Task: estimate the transition-state theory on HSE06-D3(BJ)//r2SCAN+rVV10 result for the reaction O-H* + AlMe2(OiPr) → O-AlMe(OiPr)* + CH4 (AlMe2(OiPr) = isopropoxodimethylaluminium) at a full inhibitor layer of bis(dimethylamino)dimethylsilane (bound by SiMe2(NMe2)2 + H* → SiC4H12N* + C2H7N; 1.8 per nm²) on a-Al2O3 (7.2 OH/nm²) (1.11 nm² periodic slab, gas held at 10 Pa) (remark: not checked against measurements; one patch of a glass that a learned potential made; the slab has a lower form; with estimated vibrations).
Answer: Arrhenius activation energy at 250 °C, relative to the adsorbed state 1.02 eV, base-10 logarithm of the unimolecular rate constant from the adsorbed state in s⁻¹ at 250 °C 3.2, log10 of the backward rate constant (s⁻¹) at 250 °C -4.6 and log10 of the reaction probability per impingement at T = 250 °C -0.3